TASK on r²SCAN+rVV10 geometries run on short-circuited SrRuO3/BaTiO3/SrRuO3 (001) capacitor with a tetragonal P4mm film and RuO2-terminated electrodes, 17 cation planes thick, ending in BaO, cubic perovskite SrRuO3 strained to fit the film, abrupt single-domain model, with Sr in place of all the outermost cations at its top interface (remark: not checked against measurements; sensitive to spin; such voltages were far off in lab checks, mostly with the wrong sign) finished: built-in voltage (ΦBn,top − ΦBn,bottom)/q at D = 0 = 0.07 V